Calculated properties

| formula | space group | functional | K<sub>0</sub> [GPa] | measured |
|---|---|---|---|---|
| ZrTa<sub>2</sub>NbN<sub>4</sub> | P2/m, No. 10 | MACE-MPA-0 (machine-learned potential) | 321 | - |
| ordered PtGe<sub>0.25</sub>Si<sub>0.75</sub> | Pm, No. 6 | MACE-MPA-0 (machine-learned potential) | 182 | - |
| body-centered cubic elemental lithium | - | PBEsol+SOC | 14 | bulk modulus 11.6 GPa (isothermal) |
| TaNbC2 | P4/mmm | DFT-PBE | 314 | - |